DFT results

w-AlN with Be at 6.25% of the metal sites and charge-balancing vacancies at 2.08% of the N sites, 0 GPa, Al45Be3N47 quasirandom supercell, single configuration, one polar domain | DFT-LDA (remark: the same calculation in r2SCAN+rVV10 missed its lab check) | piezo coefficient d33: 6.6 pm/V | piezo coefficient d31: -2.6 pm/V | piezo coefficient d15: -3.0 pm/V | d33,f of a substrate-clamped film along the c axis: 4.89 pm/V
clean (110) facet of Mo, reaction Mo(PhEt)2 → C16H19Mo* + H* (by C-H scission; Mo(PhEt)2 = bis(ethylbenzene)molybdenum) at a full inhibitor layer of butanal (bound by butanal → C4H7O* + ½ H2; 5.9 per nm²), lateral cell area: 1.54 nm² | optB88-vdW//r2SCAN+rVV10 (remark: not checked against measurements) | ΔE, separated reactants → adsorbed products: 1.73 eV
Si4O5N2 in the amorphous state, reaction Si-N + H2O → Si-OH + H-N of one molecule with one Si-N bond, at one 1.84 Å bond picked for a low transition state and for a low product, with the attacked Si bonded to 3 O and 1 N, and the leaving N to 3 Si at angles of 110° and 142° to the bond | r2SCAN+rVV10 (remark: a learned potential made the glass) | zero-point correction ΔE_ZPE for the intact molecule adjacent to the bond before reaction (vs. isolated molecule and pristine glass): 0.14 eV | zero-point energy correction to the reaction energy (relative to the free gas and the empty glass): 0.15 eV
the gas-phase dissociative ionization e⁻ + Ni(CO)2(SMe2) → Ni(CO)2⁺ + Me2S + 2 e⁻ | PBE0-D3(BJ)//ωB97X-D3(BJ) (remark: not checked against measurements; the double hybrid and the other functionals disagree) | E_th (thermochemical, 0 K): 8.68 eV
diamond (carbon), Ti on a lattice site (TiC), charge -1, spin 1/2, about D2d symmetry, nucleus: C with 4 C at 1.53 to 1.55 Å, 4.37 Å from the atom with the most spin, mean of 8 alike | r2SCAN on HSE06 geometries | spin density integrated over the atom's Voronoi cell: 0.001 electrons
rutile-phase TiO2, single-domain (101) layer strained to match MoO2 in plane, P1 symmetry, axes labeled as in ideal rutile, cell shape and volume fixed, T = 0 K | r2SCAN+rVV10 with PBEsol's Born charges and ε∞ (remark: this method missed its lab check; undoped rutile TiO2 comes out much too soft) | smallest principal value of the zero-frequency dielectric tensor: 80.5 | intermediate principal static dielectric constant: 113 | largest eigenvalue of the static dielectric tensor: 205
orthorhombic disilicon dinitride oxide (No. 36), silicon–nitrogen divacancy (VSi–VN), charge 0, spin 1/2, about C1 symmetry, nucleus: O with 2 Si at 1.66 Å, 3.0 Å from the atom with the most spin | HSE | ¹⁷O A-tensor eigenvalue of smallest magnitude: -5.61 MHz | ¹⁷O A-tensor eigenvalue of intermediate magnitude: -5.62 MHz | ¹⁷O principal hyperfine coupling constant (largest in magnitude): -10.9 MHz | A_iso^core(¹⁷O): 1.10 MHz
Si0.5Ge0.5(100)-(2×1) with the single dangling bond of every dimer atom passivated by H, band of the Si-H stretch of SiH bonded to two Ge and Si (one mode per cell) at the reacting site before the step Si-H* + MoO2Cl2 → Si-MoO2Cl* + HCl, lateral cell size 1.2 nm² | r2SCAN+rVV10 (remark: not checked against measurements; this method's intensities are noisy on Si and Ge, and weak ones by twofold or more; one random arrangement of the alloy) | I_IR per cell (E ⊥ surface): 17 km/mol
bcc wolfram, r2SCAN-optimized geometry | HSE06 + Boltzmann transport with a constant mean free path (remark: the same calculation in r2SCAN missed its lab check; the mean Hall coefficient's sign depends on the scattering that is assumed) | ordinary R_H (295 K, B → 0): -0.969 ×10⁻¹⁰ m³/C
wurtzite GaN with Sc on 25% of the cation sites, with the dopants filling adjacent basal planes in turn, stress-free, Ga36Sc12N48 cell | DFT-LDA | a-axis lattice parameter: 3.222 Å | c-axis length: 5.224 Å
the reaction CH3NC(CH3)NC* → CH2NC(CH3)NC* + H* on Co/Si-terminated CoSi(100) | harmonic transition-state theory on optB88-vdW//rev-vdW-DF2 (remark: the same calculation in rev-vdW-DF2 missed its lab check on barriers) | log10(k_f/s⁻¹) at 200 °C: 5.0 | log10(k_f/s⁻¹) at 300 °C: 6.2 | log10(k_f/s⁻¹) at 400 °C: 7.1 | log10 of the reverse rate coefficient in s⁻¹ per surface site at 300 °C, for unit coverages of the reacting species: 8.9
Ce-substituted HfO2 (monoclinic, P21/c) with a Ce cation fraction of 6.25%, -1% biaxial strain relative to the polar phase's (111) plane, lowest-energy orientation for this phase, one Hf30Ce2O64 SQS cell | DFT-LDA (remark: not checked against measurements; the monoclinic phase is strongly distorted) | mean static k value at fixed strain: 25.6 | strain-clamped static permittivity along the film normal, long axis at ~55° and twofold axis at ~55° to the normal, normal within its acute angle: 23.9 | mean electronic dielectric constant: 5.14 | lowest principal clamped static permittivity ε^S: 16.8 | intermediate principal static dielectric constant at constant strain: 22.7 | largest principal static dielectric constant at fixed strain: 37.5
HfF4 (100), reaction HfCl* + F* + HCl(g) → HfCl2* + HF(g) at a top Hf atom (originally bonded to 6 F), lateral cell area of 1.52 nm² | ωB97M-V//r2SCAN+rVV10 (remark: not checked against measurements; a state may be metastable) | ΔE of ligand uptake: 0.31 eV
ClF3 on clean MgO(100), 0.71 intact molecules per nm² | r2SCAN+rVV10 (remark: at best metastable, as a reacted form is lower in r2SCAN+rVV10) | adsorbate charge state from Bader charge analysis (net charge, electron gain negative): -0.56 e | vacuum energy level shift on adsorption: 0.99 eV
gas-phase dissociation Ru(allyl)I(CO)⁻ → Ru(allyl)I⁻ + CO | ωB97M-V//ωB97X-D3(BJ) (remark: not checked against measurements; far from the other functionals) | ΔE_diss(0 K): 1.86 eV
gas-phase protolysis Al(N(CH3)2)3 + HCOOH → Al(N(CH3)2)2(HCOO) + HN(CH3)2 | ωB97M-V//ωB97X-D3(BJ) | ΔH of reaction at 298 K: -108.1 kJ mol⁻¹ | reaction Gibbs energy Δ_rG at 100 °C and 1 bar: -110.6 kJ mol⁻¹ | reaction Gibbs energy Δ_rG at 200 °C and 1 bar: -111.3 kJ mol⁻¹ | reaction Gibbs energy Δ_rG at 300 °C and 1 bar: -112.0 kJ mol⁻¹ | reaction Gibbs energy Δ_rG at 400 °C and 1 bar: -112.6 kJ mol⁻¹
gas-phase reaction Mg(NMe2)2 + NH3 → Mg(NH2)(NMe2) + HNMe2 | ωB97M(2)//PBE0-D3(BJ) (remark: not checked against measurements; the saddle lies below the separated products; the reactants first form a complex; the barrier from the reactants' complex may be much higher) | one-step enthalpic barrier at 298 K, measured from the isolated reactants: -56.6 kJ mol⁻¹
gas-phase dissociative ionization e⁻ + CoEt(CO)3 → Co(CO)3⁺ + C2H5 + 2 e⁻ | B2GP-PLYP-D3(BJ)//ωB97X-D3(BJ) (remark: not checked against measurements; the double hybrid and the other functionals disagree) | E_th (thermochemical, 0 K): 10.48 eV
gas-phase dissociative ionization e⁻ + HfCl(OEt) → HfCl + OEt⁺ (rearranged) + 2 e⁻ | ωB97M-V//ωB97X-D3(BJ) (remark: not checked against measurements; the spin-orbit correction may lower a closed shell slightly too much) | E_th (thermochemical, 0 K): 11.59 eV
amorphous InGaZnO4 with a low mass density of 5.53 g cm⁻³, Ga atom (bonded to 4 O; 3.83 Å from the defect) at interstitial H (charge -1; as H on metal; nearest metals In at 1.9 Å, In at 2.0 Å, Zn at 2.2 Å, Ga at 3.2 Å and Zn at 3.3 Å) | HSE06 on r2SCAN geometries (remark: such values missed their lab check; a learned potential made the glass; usually not the lowest form at this charge) | C_Q (e²qQ/h) of ⁷¹Ga: -12.7 MHz
AlN(10-10) with each surface Al terminated by one F and each surface N by one H, etch step *NH + HBr(g) → Br (on 1 Al) + *NH-H (HBr splitting its H-Br bond), periodic slab with a lateral area of 0.93 nm² | r2SCAN+rVV10 | zero-point energy term ΔZPE in the reaction barrier from the adsorbed state: 0.00 eV | vibrational zero-point correction to the saddle-point energy relative to the infinitely separated reactants: 0.03 eV | ZPE correction to E_ads (before reaction): 0.03 eV | ΔE_ZPE for forming the product from the separated reactants: 0.14 eV
gaseous AlF2Cl⁺, doublet, cation of: chlorodifluoroaluminium | ωB97X-D3(BJ) | stockholder (Hirshfeld) charge on Al: 0.99 e | net charge on each F atom from Hirshfeld population analysis: -0.23 e | stockholder (Hirshfeld) charge on Cl: 0.46 e | Al Hirshfeld spin population: 0.02 | unpaired spin population on each fluorine from Hirshfeld analysis: 0.01 | Cl Hirshfeld spin population: 0.95
non-crystalline In–Ga–Zn oxide with [In]:[Ga]:[Zn] = 4:2:3, O atom (bonded to 2 In and 1 Ga; to 3 In and 1 Ga without the defect; 3.75 Å from the defect) at interstitial H (charge -1; as a hydroxyl; nearest metals Zn at 2.4 Å, Ga at 2.5 Å, Zn at 3.0 Å, In at 3.2 Å and Ga at 3.3 Å) | r²SCAN (remark: such values missed their lab check; a learned potential made the glass; it may ionize in a larger cell; metals trap two of the electrons, and in HSE06 such forms are almost never as stable as charge +1; includes a lasting rearrangement of the glass) | C_Q (e²qQ/h) of ¹⁷O: 4.97 MHz | η_Q: 0.53
α-cristobalite SiO2(101) slab with single (Q3) silanols at a coverage of 4.9 nm⁻², C atom (in C3H11HfO6Ti; bonded to 3 H and O; one of 3 alike) of the adsorbed product of the step Hf-O-H* + Ti(OMe)4 → Hf-O-Ti(OMe)3* + MeOH (earlier: HfCl4 binds at O-H and loses Cl as HCl, then H2O replaces the grafted group's Cl with OH, releasing HCl (three times)), surface coverage 0.61 nm⁻² | HSE06 ΔSCF on r2SCAN+rVV10 geometries (remark: its lab check passed, but had no case like this; the product may have lower forms) | C 1s binding energy (referenced to the vacuum level of the adsorbate-free surface, calibrated to one measured line): 292.63 eV
bare Mo(110) versus α-cristobalite SiO2(101) with 4.9 NH2 per nm², initial uptake of MoCl5 with no inhibitor, precursor at 10 Pa | transition-state theory on r2SCAN+rVV10 (no better than guessing on published processes) (remark: this method missed its lab check on sticking probabilities; first steps on ideal surfaces, not a film's selectivity; the slab has a lower form; this approach missed its lab check on selectivity; uptake on Mo(110) may be too high) | log10 of the uptake rate on Mo(110) over that on aminated cristobalite (250 °C): 0.0 | log10 of the uptake rate on Mo(110) over that on aminated cristobalite (400 °C): 0.0 | log10 of the uptake rate on Mo(110) over that on aminated cristobalite (550 °C): 0.1
the reaction HCl* → Cl* + H* on Si-terminated Mo5Si3(110) | r2SCAN+rVV10//rev-vdW-DF2 (remark: the same calculation in rev-vdW-DF2 missed its lab check) | forward activation barrier from the adsorbed reactant: 0.08 eV | apparent activation energy relative to the gas-phase reactant: -0.16 eV
Co(0001) with one fcc-bound H atom per top-layer Co atom | r2SCAN ΔSCF on r2SCAN+rVV10 geometries (remark: its calibration, in a metal, may not carry over) | Co 2p3/2 XPS binding energy in the bulk interior, Fermi-level referenced and calibrated to a single measured line: 778.42 eV
α-AlF3(01-12) at its sixfold-coordinated site, ligand transfer F* + BCl3 → Cl* + BFCl2, which hands Cl to a top Al atom (originally bonded to 6 F; already with 2 Cl in place of as many F), lateral cell area of 1.92 nm² | HSE06-D3(BJ)//r2SCAN+rVV10 (remark: r2SCAN+rVV10 missed its lab check on barriers; a higher saddle may lie on the way; the barrier may be largely the molecule's release from another site; the product has a lower form) | overall energy barrier, desorption included (largest energy rise from any state to any later state): 3.04 eV
near-interfacial V_O defect with one F atom added, a-HfO2 on a-SiO2, 1.2 Å from interface 1 on the amorphous HfO2 side | HSE (remark: one site in one model; a nearby site is lower; a lower state of another sort isn't counted; a lower structure may be missing; includes a wider rearrangement of the stack; not checked against measurements) | DFT reaction energy of passivation against F2 molecules, E_F at mid-gap in amorphous HfO2 (negative values exothermic): -4.85 eV | energy of reaction for passivation from HF with 1/2 H2 given off, Fermi energy at midgap of amorphous HfO2 (negative = exothermic): -1.94 eV
gaseous RuI(CO)4⁺, singlet, cation of: tetracarbonyliodoruthenium | ωB97X-D3(BJ) | vibrational zero-point energy: 0.960 eV
a-Al2O3 with an OH site density of 7.2 sites/nm², reaction O-H* + WF6 → O-WF5* + HF at a full inhibitor layer of acetic acid (bound by AcOH + OH* → C2H3O2* + H2O; 5.4 per nm²), lateral cell area: 1.11 nm² | rev-vdW-DF2//r2SCAN+rVV10 (remark: not checked against measurements; one patch of a glass that a learned potential made; the reference layer relaxed to a lower form; the slab has a lower form) | reaction energy from the separated reactants to the separated products: 1.41 eV
gaseous P(NH2)3, name: triaminophosphine | binary-encounter-Bethe (BEB) theory on Hartree-Fock orbitals with an ωB97M-V threshold (remark: not checked against measurements) | peak total electron-impact ionisation cross-section: 11.0 Å² | electron energy E_max at peak ionization cross section: 75 eV